Simulation summary

Compound  Symmetry  Case  Functional  Remark  Defect formation enthalpy ΔHf [eV]
Ba2 O6 Sn1 Ti1  Amm2, orthorhombic  V_Sn^0 defect, 40 atoms per supercell, pure elements as reference  PBEsol  -  10.63
Ni1 Ru1 Si2 Zr1  I-4m2, tetragonal  V_Si^0 defect, 25 atoms per supercell, pure elements as reference  r²SCAN  -  3.17
ordered Sn0.75Ge0.25O2  Cmmm, orthorhombic  V_O^0 defect (site 1 of 3), 24 atoms per supercell, pure elements as reference  PBE  -  3.77
Bi1 Sb1 Se2 Te1  -  V_Se^0 defect (next to 1 Bi and 2 Sb) in a sheet, 20 atoms per supercell, pure elements as reference  PBEsol  -  1.37
Cd1 S1 Se1 Zn1  Pmm2, orthorhombic  Cd_i^0 defect, 32 atoms per supercell, pure elements as reference  PBE  -  2.66
ordered Sb2Se0.5Te2.5  P1, triclinic  Sb_Te^0 defect (site 1 of 5), 30 atoms per supercell, pure elements as reference  SCAN  doubtful: it includes the strain energy of another functional's geometry  0.36
SrAuSi3  I4mm  neutral Si vacancy (4-fold site), under +0.75% of biaxial strain in the (001) plane (on the ordered crystal's own axes), 25-atom cell, from the pure elements  r²SCAN+D3(BJ)  -  0.51
SnZrGe2Si2N8  Pm  neutral Si-on-Ge antisite (site 2 of 2), 28-atom cell, from the pure elements  AM05  doubtful: it includes the strain energy of another functional's geometry  -2.06
gamma-indium(II) selenide  R3m, rhombohedral  V_In^0 defect (site 2 of 2), In-rich limit, 28-atom supercell  PBE+D3  doubtful: it includes the strain energy of another functional's geometry  2.26
calcium difluoride (CaF2)  Fm-3m, cubic  F_i^0 defect, F-rich limit, 24-atom supercell  WC  -  0.70
beta-Si3N4  P63/m  neutral O interstitial, 28-atom cell, Si-rich  PBEsol  -  2.01
Au2O  Pn-3m  neutral Au interstitial, 24-atom cell, Au-rich  SevenNet-0 (machine-learned potential)  -  2.68
N2 Ta1 V1  P-6m2, hexagonal  C_i^0 defect, 36 atoms per supercell, pure elements as reference  MACE-MPA-0 (machine-learned potential)  -  2.93
ordered Si0.5Ge0.5  P3m1, trigonal  V_Si^0 defect (next to 3 Ge and 1 Si), Ge-rich limit, 24-atom supercell  PBE  doubtful  2.36
GeSi4  Cm  neutral Si vacancy (site 4 of 8), 30-atom cell, Ge-rich  PBE  doubtful: it includes the strain energy of another functional's geometry  2.41
BiFe2AlO6  R3  neutral Bi vacancy, 40-atom cell, from the pure elements  PBE  doubtful  1.75